LDA (VWN) run on Ti4N (space group Pm-3m), on the lattice of Zr4N finished: N(E) within ~0.2 eV of EF = 1.458 states/eV per atom, largest atomic spin magnetic moment = 0.000 Bohr magnetons
DFT-r2SCAN run on tetragonal Pb2VO4 (space group I4/mmm, No. 139) finished: N(E) within ~0.2 eV of EF = 0.228 states/eV per atom, spin polarisation in the vicinity of the Fermi level = 99.75 %, largest atomic spin magnetic moment = 0.916 Bohr magnetons
BEEF-vdW run on BaPtAs2 (space group P2/m) finished: N(E) within ~0.2 eV of EF = 0.134 states/eV per atom
WC run on cubic ordered FeSn0.5Ge0.5 (space group Fm-3m, No. 225) finished: N(E) within ~0.2 eV of EF = 0.571 states/eV per atom, average vF = 2.167 10⁵ m/s
DFT-PBEsol run on TaCo3Zn2 (space group P4/mmm) finished: N(E) within ~0.2 eV of EF = 0.587 states/eV per atom, spin polarisation in the vicinity of the Fermi level = 0.21 %, G_VRH = 78.75 GPa, E_Hill = 209.0 GPa, elastic stiffness constant C11 = 268.4 GPa, elastic stiffness constant C12 = 203.8 GPa
revTPSS run on tetragonal MgFePt2 (space group P4/mmm, No. 123), biaxial ε∥ = +1%, (001) plane finished: N(E) within ~0.2 eV of EF = 0.498 states/eV per atom, average vF = 5.140 10⁵ m/s, spin polarisation in the vicinity of the Fermi level = -51.27 %, largest atomic spin magnetic moment = 3.093 Bohr magnetons, strain-induced change in total energy = 2.030 meV/atom, mean in-plane stress (negative in compression) = 2.318 GPa
DFT-HSE06 run on CuAuAgIn (space group P42/mmc), on the lattice of PdAuAgIn (remark: doubtful: a control may not isolate what it is meant to, or may not be quite as described) finished: N(E) within ~0.2 eV of EF = 0.222 states/eV per atom
DFT-r2SCAN run on hexagonal LaAg2Al3 (space group P6/mmm, No. 191) finished: N(E) within ~0.2 eV of EF = 0.276 states/eV per atom, G_VRH = 56.25 GPa, E_Hill = 140.0 GPa, elastic stiffness constant C11 = 157.7 GPa, elastic stiffness constant C12 = 52.99 GPa, elastic stiffness constant C13 = 54.93 GPa
DFT-HSE06 run on cubic tantalum metal (space group Im-3m, No. 229), biaxial ε∥ = -0.5%, (111) plane finished: N(E) within ~0.2 eV of EF = 1.066 states/eV per atom, average vF = 7.103 10⁵ m/s, strain-induced change in total energy = 0.745 meV/atom, mean in-plane stress (negative in compression) = -1.525 GPa
BEEF-vdW run on tetragonal Ir5LiAl4 (space group P4/mmm, No. 123), constrained to the Ir5ZnAl4 lattice finished: N(E) within ~0.2 eV of EF = 0.271 states/eV per atom
MS-B86bl run on B2 LiPd, biaxial ε∥ = +2%, (111) plane finished: N(E) within ~0.2 eV of EF = 0.379 states/eV per atom, average vF = 7.369 10⁵ m/s, strain-induced change in total energy = 4.827 meV/atom, mean in-plane stress (negative in compression) = 3.332 GPa
DFT-HSE06 run on hexagonal RuAl4 (space group P-6m2, No. 187) finished: N(E) within ~0.2 eV of EF = 0.339 states/eV per atom
r²SCAN+rVV10 run on tetragonal WPtAu (space group I4mm, No. 107), constrained to the WPtNi lattice finished: N(E) within ~0.2 eV of EF = 0.417 states/eV per atom, average vF = 6.764 10⁵ m/s, unscreened plasma energy averaged over polarisation directions = 6.702 eV, intraband plasma frequency ωp (E ∥ ab) = 7.205 eV, direction-averaged ρλ = 8.742 10⁻¹⁶ Ω m², in-plane ρλ product = 7.677 10⁻¹⁶ Ω m²
DFT-PBEsol run on tetragonal Ta2ZrC2Si (space group I4mm, No. 107) finished: N(E) within ~0.2 eV of EF = 0.324 states/eV per atom
DFT (LDA) run on monoclinic ordered HgPbAs0.5PSb0.5 (space group C2, No. 5) finished: N(E) within ~0.2 eV of EF = 0.146 states/eV per atom
DFT (LDA) run on orthorhombic TiPtCu2 (space group Cmcm, No. 63) finished: N(E) within ~0.2 eV of EF = 0.895 states/eV per atom
DFT-PBEsol run on tetragonal WPd3In2 (space group P4/mmm, No. 123) finished: N(E) within ~0.2 eV of EF = 0.542 states/eV per atom, G_VRH = 53.59 GPa, E_Hill = 145.8 GPa, elastic stiffness constant C11 = 242.0 GPa, elastic stiffness constant C12 = 126.0 GPa, elastic stiffness constant C13 = 154.9 GPa
BEEF-vdW run on orthorhombic Hf2V2CN2 (space group Imm2, No. 44) finished: N(E) within ~0.2 eV of EF = 0.606 states/eV per atom
DFT-r2SCAN run on trigonal ordered Hf0.75Ti0.25P (space group P3m1, No. 156), external pressure of 7.5 GPa finished: N(E) within ~0.2 eV of EF = 0.265 states/eV per atom
optB86b-vdW run on Mo3AlGa2Sb3 (space group Fmm2), -2.4% biaxial strain in the (100) plane, other dimensions held finished: N(E) within ~0.2 eV of EF = 0.129 states/eV per atom
DFT-HSE06 run on rhombohedral Mg2NiCu3 (space group R-3m, No. 166) finished: N(E) within ~0.2 eV of EF = 0.238 states/eV per atom, G_VRH = 45.21 GPa, E_Hill = 117.3 GPa, elastic stiffness constant C11 = 159.9 GPa, elastic stiffness constant C12 = 66.17 GPa, elastic stiffness constant C13 = 61.47 GPa
DFT-r2SCAN run on tetragonal Y2MoO2 (space group I4/mmm, No. 139) (remark: not the ground state) finished: N(E) within ~0.2 eV of EF = 0.138 states/eV per atom, largest atomic spin magnetic moment = 3.571 Bohr magnetons
DFT-HSE06 run on tetragonal HfPd2Au (space group I4/mmm, No. 139) finished: N(E) within ~0.2 eV of EF = 0.257 states/eV per atom, average vF = 7.532 10⁵ m/s
DFT (LDA) run on cubic Cs2ScO6Cl (space group Fm-3m, No. 225) finished: N(E) within ~0.2 eV of EF = 1.347 states/eV per atom